First-principles data

When B1 SrTe (-0.8% biaxial strain parallel to (001)) is calculated with DFT-PBEsol (remark: without LO-TO splitting), the highest zone-center phonon frequency is 129 cm-1.
When Ga2Se2Te (R-3m) is calculated with r2SCAN+rVV10 (remark: doubtful: it includes the strain energy of another functional's geometry), the formation energy is -0.41 eV/atom.
When Si₂GeN₄ (P2₁/m) (ε = +2% along [010], all other strain components zero) is calculated with GFN1-xTB (tight binding) (remark: without LO-TO splitting), the highest zone-center phonon frequency is 841 cm-1.
We ran PBE+D3(BJ) on a freestanding sheet of BiSbTe₃ (under an in-plane biaxial strain of -3%) and found that its electron affinity is 3.72 eV.
We ran PET-OMat-S (machine-learned potential) on AlBNAs (R3m) (-0.75% biaxial strain parallel to (101̄0)) and found that its volume is 12.5 Å³/atom.
When Cd5MgS5Se (P3m1) (at 0.5 GPa) is calculated with DFT-PBE, the volume is 25.9 Å³/atom.
We ran DFT-PBE on B4NP3 (R3m) and found that its bulk modulus is 180 GPa.
When ScAlN₂ (C2/m) is calculated with DFT-PBE, the formation energy is -1.43 eV/atom.
When Zr₃V₃C (Fd3̄m) is calculated with DFT-PBE, the lattice constant a is 12.23 Å.
When Mg₆S₄SeTe (P3m1) is calculated with PET-MAD-S 1.6 (machine-learned potential), the lowest optical phonon at the zone centre (negative if imaginary) is 32.86 cm⁻¹.
We ran DFT-PBEsol on Sc₇AlN₈ (R3̄m) (remark: doubtful: it includes the strain energy of another functional's geometry) and found that its formation energy is -2.25 eV/atom.
When Ti₅SnN₆ (C2/m) (+4.5% biaxial strain parallel to (001)) is calculated with DFT-PBE, the lattice constant a is 16.57 Å, the lattice constant b is 3.187 Å, the lattice constant c is 5.261 Å, the density is 5.661 g/cm³, the mean distance to the nearest neighbour is 2.169 Å and the shortest distance from Ti to its first shell of neighbours is 2.117 Å.
When W₅Mo₂N₇ (P6̄m2) (at 4 GPa) is calculated with DFT-PBEsol, the density of states within about 0.4 eV of the Fermi level is 0.513 states/eV per atom.
We ran DFT-PBE on cubic ZrO2 (Fm-3m) and found that its formation energy is -3.38 eV/atom. As measured, ZrO2 (phase not stated) has a formation enthalpy of -258.2 kcal/mol (298 K).
When FeCoSb₄ (P2/m) is calculated with DFT-PBE, the computed band gap is 0.00 eV.
When Cs₂TiCl₆ (Fm3̄m) (at 4 GPa) is calculated with TPSS, the computed smallest direct gap is 2.395 eV.
We ran DFT-PBE on T′-La2CuO4 (I4/mmm) (at 2 GPa) and found that its lattice constant a is 4.003 Å, its lattice constant c is 12.59 Å, its density is 6.670 g/cm³, its mean distance to the nearest neighbour is 2.214 Å and its mean distance from the Cu site to its 4 nearest neighbours is 2.002 Å. As measured, La2CuO4 (Cmce) at ambient pressure has a density of 7.03 g/cm³ (single crystal, annealed in N2). As measured, La2CuO4 (K2NiF4 type, I4/mmm) at ambient pressure has a = 3.79, c = 13.19 Å (oxygen excess delta, non-superconducting).
When BeLa₂P₂Te (P6̄m2) is calculated with DFT-PBE, the volume is 32.2 Å³/atom.
We ran SevenNet-0 (machine-learned potential) on YSi2TaO8 (I-4m2) (+1.5% shear strain between [001] and [110]) and found that its energy relative to the unstrained cell is 0.593 meV/atom and its shear stress is 1.125 GPa.
We ran PBE+D3(BJ) on Sn₃S₂Se₄ (P3m1) and found that its volume is 24.4 Å³/atom.
We ran DFT-r2SCAN on TaNb₃O₈ (Pmmm) and found that its density of states within about 0.4 eV of the Fermi level is 0.428 states/eV per atom.
We ran PET-MAD-S 1.6 (machine-learned potential) on LiNbO3-type ZnGeO₃ and found that its volume is 9.5 Å³/atom.
We ran DFT-PBE on MnFePdNi5 (Amm2) (-1.2% uniaxial strain along [010]) and found that its density of states within about 0.2 eV of the Fermi level is 0.709 states/eV per atom, its spin polarisation near the Fermi level is -45.61 %, its largest spin moment on one atom is 3.444 μB, its energy relative to the unstrained cell is 0.761 meV/atom and its uniaxial stress, positive in tension is -1.727 GPa.
We ran MEAM (force field) on MnFeCo₂Ni₄ (C2/m) (remark: without LO-TO splitting) and found that its highest zone-center phonon frequency is 310 cm-1.
We ran PBE+D3(BJ) on SbTaBi₂Cl₂ (P6̄m2) and found that its density of states within about 0.2 eV of the Fermi level is 0.447 states/eV per atom.
We ran HSE06@PBE on BaSnO₂ (Cmc2₁) and found that its computed band gap is 2.02 eV.
When V2NbCN2 (Pm) is calculated with MACE-MPA-0 (machine-learned potential), the volume is 10.5 Å³/atom.
We ran DFT-PBEsol on WNb₂VO₈ (Pm) (uniaxial [100] strain of +1.5%) and found that its volume is 11.1 Å³/atom.
We ran PBE0 on SC16 GaAs (remark: doubtful: the k-mesh, or the interpolation on it, may be too coarse) and found that its computed smallest direct gap is 0.603 eV. Measurements on GaAs (cubic, F-43m) find a band gap of 1.4 eV (298 K).
When Sn₂Si₄C₅Ge (P3m1) is calculated with SevenNet-0 (machine-learned potential) (remark: doubtful: it includes the strain energy of another functional's geometry), the formation energy is 0.18 eV/atom.
We ran DFT-PBE on HfTaC₂ (P4/mmm) (at 20 GPa) and found that its volume is 11.1 Å³/atom.
When AlB5Sb6 (P-62m) is calculated with PBE+D3, the density of states within about 0.4 eV of the Fermi level is 0.108 states/eV per atom.